Simulation summary

scalar-relativistic r2SCAN predicts that a free pair of neutral iron and rubidium atoms (lowest electronic state found) has an energy of the next electron configuration found above the lowest (1.3 Å apart) of 0.77 eV, an energy of the next electron configuration found above the lowest (1.4 Å apart) of 0.95 eV, an energy of the next electron configuration found above the lowest (1.5 Å apart) of 0.92 eV, an energy of the next electron configuration found above the lowest (1.6 Å apart) of 0.49 eV, an energy of the next electron configuration found above the lowest (1.8 Å apart) of 0.09 eV and an energy of the next electron configuration found above the lowest (2 Å apart) of 0.21 eV. scalar-relativistic r2SCAN gives an isolated pair of neutral Br and Sr atoms (lowest electronic state found) an energy of the next electron configuration found above the lowest (1.3 Å apart) of 0.15 eV and an energy of the next electron configuration found above the lowest (1.4 Å apart) of 0.13 eV.